Computed values

transition state in the aqueous cleavage of the Ge-Si bond of GeH(SiH3)2-SiH3 (a cluster model of SiGe) by water (helped by H3PO4), 3 further explicit waters, etchant at 1 mol/L, direct path with no adduct; at this point: Ge-O forms, Ge-Si breaks and 2 H transfers by ωB97M-V/SMD//B3LYP-D4 -> Ge-Si Wiberg bond order (bond to the leaving group) 0.14, intrinsic atomic orbital (IAO) charge on the Ge center 0.37 e, intrinsic atomic orbital (IAO) charge of the departing silicon -0.04 e, Wiberg bond order of the Ge–O bond being formed 0.50
the transition state in the aqueous cleavage of the Ge-Si bond of GeH2F-SiH3 (a cluster model of SiGe) by water, 3 further explicit waters, in pure water, direct path with no adduct; at this point: Ge-O forms, Ge-Si breaks and 3 H transfers by ωB97M-V/SMD//B3LYP-D4 -> Ge-Si Wiberg bond order (bond to the leaving group) 0.22, intrinsic atomic orbital (IAO) charge on the Ge center 1.17 e, intrinsic atomic orbital (IAO) charge of the departing silicon -0.18 e, Wiberg bond order of the Ge–O bond being formed 0.73
the first transition state in the aqueous cleavage of the Ge-Si bond of Ge(SiH3)3-SiH3 (a cluster model of SiGe) by OH⁻ with N(CH3)4⁺, 3 further explicit waters, etchant at 1 mol/L, its parts already together, direct path with no adduct; at this point: Ge-O forms and Ge-Si breaks by ωB97M-V/SMD//B3LYP-D4 -> Ge-Si Wiberg bond order (bond to the leaving group) 0.78, intrinsic atomic orbital (IAO) charge on the Ge center -0.03 e, intrinsic atomic orbital (IAO) charge of the departing silicon 0.18 e, Wiberg bond order of the Ge–O bond being formed 0.22